Within DFT-r2SCAN, Y2ScInN4 [Pmmm] is found to have a formation energy of -1.50 eV per atom. Within DFT-HSE06, Ag2CaPbBr6 [R3, no. 146] is found to have a formation energy of -1.20 eV per atom. Within SevenNet-0 (machine-learned potential), Sn4PbSeTe4 [R3m, no. 160] is found to have a formation energy of -0.37 eV per atom. Hf2In2N [R-3m, no. 166] was studied in MACE-MPA-0 (machine-learned potential), where its formation energy equals -0.81 eV per atom. HfPd2P2 [P-3m1] was studied in AM05, where its formation energy equals -0.83 eV per atom. Within DFT-HSE06, ordered Sn2.5Ge0.5C2 [Imm2, no. 44] is found to have a formation energy of 0.82 eV per atom. Within PET-OMat-S (machine-learned potential), Nb2CoRh5 [I4/mmm, no. 139] is found to have a formation energy of -0.44 eV per atom. Within PET-MAD-S 1.6+D3(BJ) (machine-learned potential), GaBr2I [P-1, no. 2] is found to have a formation energy of -1.04 eV per atom.